First-principles data

Formula & System & Method & Remark & ⁶⁹Ga A-tensor eigenvalue of least magnitude [MHz] & ⁶⁹Ga principal hyperfine coupling constant (second largest in magnitude) [MHz] & Principal value of A(⁶⁹Ga) with the greatest magnitude [MHz] \\
\hline
gallium(III) nitride (GaN) & point defect W_Ga, charge +2, spin 1/2, about Cs symmetry, nucleus: Ga with 4 N at 1.92 to 2.01 Å, 3.23 Å from the atom with the most spin & DFT-HSE06 & the isotropic part lacks core polarization & 125 & 125 & 146 \\